Fe$_2$EuSi$_2$ (I4/mmm), (101) slab, t$_{film}$ = 7.3 Å by DFT-PBEsol → total magnetic moment per atom 1.87 μB per atom
Ni5AuInCo (Immm) by DFT-r2SCAN → total magnetic moment per atom 0.58 μB per atom
Co$_8$Rh (I4/mmm), (100) slab, t$_{film}$ = 14.9 Å by DFT-r2SCAN → total magnetic moment per atom 1.80 μB per atom
NbFeNi2 (I4/mmm), (100) surface, 7.2 Å film by DFT-PBEsol → total magnetic moment per atom 0.40 μB per atom
ZnCoMn$_2$ (P4mm), (110) slab, t$_{film}$ = 4.0 Å by DFT-HSE06 → total magnetic moment per atom 2.48 μB per atom
Ni$_3$PtFe$_3$Mn (P4mm), (110) slab, t$_{film}$ = 7.3 Å by WC → total magnetic moment per atom 1.88 μB per atom
PdNi$_5$CoSb (I2$_1$2$_1$2$_1$) by SOGGA11 → total magnetic moment per atom 0.50 μB per atom
NiAg$_2$Sr$_2$O$_2$Se$_2$ (I4/mmm), (100) slab, t$_{film}$ = 5.9 Å by DFT-HSE06 → total magnetic moment per atom 0.22 μB per atom
La2Rh2Bi, (100) film, about 8 Å thick (on the ordered crystal's own axes), with Nd for the outermost La by MS1 → total magnetic moment per atom 0.63 μB per atom
Zr2TaTiO8 (C222) by DFT-PBEsol → total magnetic moment per atom 0.05 μB per atom
VCl$_2$I (Cmcm) by HSE12 → total magnetic moment per atom 0.50 μB per atom
AlCoGe (P4/nmm), (100) slab, t$_{film}$ = 9.7 Å by DFT (LDA) → total magnetic moment per atom 0.00 μB per atom
AuCu3-type Pb$_3$U (Pm-3m) by DFT (LDA) (remark: not the ground state) → total magnetic moment per atom 0.56 μB per atom
Sn$_2$V (P6$_4$22), (0001) slab, t$_{film}$ = 4.9 Å by DFT-r2SCAN → total magnetic moment per atom 1.16 μB per atom
CrLiBr$_4$ (P2/m), 2D sheet, 3-layer by DFT-HSE06 → total magnetic moment per atom 0.50 μB per atom
VTiNb$_2$O$_8$ (Imm2), (010) slab, t$_{film}$ = 10.0 Å by DFT-r2SCAN (remark: doubtful: a label or description may not fit the structure that was computed) → total magnetic moment per atom 0.19 μB per atom
Ni5Ge (Cmmm), (010) surface, 5.2 Å film by DFT (LDA) → total magnetic moment per atom 0.25 μB per atom
Cr2ZrS4 (C2/m), (001) surface, 10.8 Å film by DFT-r2SCAN → total magnetic moment per atom 0.91 μB per atom
NbVO$_4$ (P-42$_1$m), (100) slab, t$_{film}$ = 9.4 Å by DFT-PBEsol → total magnetic moment per atom 0.33 μB per atom
ZnCoIr$_2$ (P4mm), (110) slab, t$_{film}$ = 7.6 Å by DFT-PBEsol → total magnetic moment per atom 0.42 μB per atom
RhNiF$_6$ (P312), (11-20) slab, t$_{film}$ = 9.5 Å by DFT-r2SCAN → total magnetic moment per atom 0.38 μB per atom
NiPt$_4$Co$_4$ (I4/mmm), (110) slab, t$_{film}$ = 11.2 Å by DFT-HSE06 (remark: doubtful: the cells may be in different spin or electronic states, so their differences needn't come from the stated change) → total magnetic moment per atom 1.23 μB per atom
barium manganese rhodium phosphide BaMnRhP2 (I-4m2), (1 0 0) surface plane, 7.8 Å thick layer by DFT-r2SCAN → total magnetic moment per atom 0.59 μB per atom
L12 FeNi3 (Pm-3m) by DFT-PBEsol → total magnetic moment per atom 1.16 μB per atom [observed: saturation moment per atom 1.2 μB (Cu3Au type, ordered, approximate)]
CrAg$_2$O$_2$ (P-3m1), (10-10) slab, t$_{film}$ = 5.0 Å by MS-B86bl → total magnetic moment per atom 0.53 μB per atom
NiZn$_3$O$_4$ (Cmmm) by DFT-PBEsol (remark: not the ground state) → total magnetic moment per atom 0.25 μB per atom
Fe$_3$Mn$_2$Ge$_3$ (R-3m) by LDA (VWN) → total magnetic moment per atom 0.26 μB per atom
Mn2Al3Si2 (Cm), (010) surface, 6.0 Å film by DFT-r2SCAN (remark: doubtful) → total magnetic moment per atom 0.32 μB per atom
ilmenite-type sodium manganese trichloride, (10-11) slab, t$_{film}$ = 16.2 Å by DFT-PBEsol → total magnetic moment per atom 1.00 μB per atom
Nb3ReSe8 (Cm) by DFT-r2SCAN → total magnetic moment per atom 0.13 μB per atom
Ir8Co (I4/mmm), (100) surface, 8.0 Å film by DFT-r2SCAN → total magnetic moment per atom 0.24 μB per atom
InPt$_2$Gd (P6$_3$/mmc) by PBEsol+SOC → total magnetic moment per atom 1.77 μB per atom